First-principles data

With r²SCAN, we obtain for a CrB-type VB(010) slab a γ$_{surf}$ of 4.06 J m⁻². Calculations on the (20-21) surface of Mg14GaAl in P-6m2 with r²SCAN yield a γ$_{surf}$ of 0.72 J m⁻². With r²SCAN, we obtain for a CrB-type ScGa(111) slab a γ$_{surf}$ of 1.25 J m⁻². Calculations on a Cs1 I3 Mg1(20$\bar{2}$1) slab in No. 194 with r2SCAN+rVV10 yield a γ$_{surf}$ of 0.21 J m⁻². With r²SCAN, we obtain for a quadruple perovskite BiCu$_{3}$Mn$_{4}$O$_{12}$(211) slab a γ$_{surf}$ of 1.36 J m⁻². Calculations on an I2 S3 Tl8(201) slab in No. 12 with r2SCAN+rVV10 (remark: perhaps lowered by a distortion) yield a γ$_{surf}$ of 0.23 J m⁻². Calculations on a Cd4 S3 Te1(210) slab in No. 31 with r2SCAN+rVV10 yield a γ$_{surf}$ of 0.46 J m⁻². With r²SCAN, we obtain for an As3 Ge2 Mg2 P1(210) slab in No. 5 a γ$_{surf}$ of 0.73 J m⁻². Calculations on an Al4 C2 S1 Se1(100) slab in No. 82 with r²SCAN yield a γ$_{surf}$ of 1.87 J m⁻². With r²SCAN, we obtain for a Ga2 Mg1 N4 Sn1(112) slab in No. 121 (remark: may be polar) a γ$_{surf}$ of 2.05 J m⁻². With GGA-PBEsol, we obtain for the (101) surface of Nb4CoSi in P4/mcc (no spin) a γ$_{surf}$ of 2.72 J m⁻². With r²SCAN, we obtain for an orthorhombic NaClO$_{4}$(010) slab a γ$_{surf}$ of 0.15 J m⁻². Calculations on a Be15 Cu8 Ta6(110) slab in No. 225 with r²SCAN yield a γ$_{surf}$ of 2.85 J m⁻². With r²SCAN, we obtain for a Ge6 Mg5 Pr4(043) slab in No. 36 a γ$_{surf}$ of 1.07 J m⁻². Calculations on a beta-K2SO4-type Cs$_{2}$SeO$_{4}$(010) slab with r²SCAN yield a γ$_{surf}$ of 0.25 J m⁻². Calculations on an Ag1 Hg1 Sb1 Se2(11$\bar{1}$) slab in No. 11 with r2SCAN+rVV10 (remark: perhaps lowered by a distortion) yield a γ$_{surf}$ of 0.30 J m⁻².